cubic antiperovskite Ba₃NSn, neutral N vacancy, 40-atom supercell | HSE06 (remark: doubtful) | density of states within about 0.4 eV of the Fermi level 0.845 states/eV per atom
spinel GeNi₂O₄, Zn incorporated on the Ge sublattice, 1 of 4 replaced | BEEF-vdW | net spin moment of the cell 14 μB | largest spin moment on one atom 1.499 μB
Ga6AlAs4Sb3 [P1], Sn substituting for As (site 2 of 4), 1 in 8 | HSE06 | calculated widest gap near the Fermi level 0.647 eV | calculated gap between filled and empty levels 0.000 eV
InAl2P2Sb [I-4m2], (100) surface, 4.1 Å film | HSE06 | surface energy 0.56 J/m²
ordered Cu₂ZnSnSe₀.₅S₃.₅ [Cc, no. 9], long dopant–dopant distance | PBEsol+D3(BJ) (remark: doubtful: it includes the strain energy of another functional's geometry) | interaction energy of the pair (negative for attraction) -0.011 eV
As₃BaMn₃ (0001) surface [P6₃/m, no. 176], slab thickness = 10.2 Å | EV93 (remark: doubtful) | density of states within about 0.2 eV of the Fermi level 0.704 states/eV per atom | spin polarisation near the Fermi level 19.48 % | largest spin moment on one atom 1.030 μB
In₂N₄ScY (100) surface [I-4m2, no. 119], slab thickness = 9.4 Å | HSE06 | ionization potential 4.31 eV
ordered Mg₀.₃₇₅Cd₀.₃₇₅Zn₀.₂₅S [P-4, no. 81], neutral Zn vacancy (site 2 of 2), 32-atom supercell, referenced to the pure elements | PBEsol (remark: doubtful) | defect formation energy 4.67 eV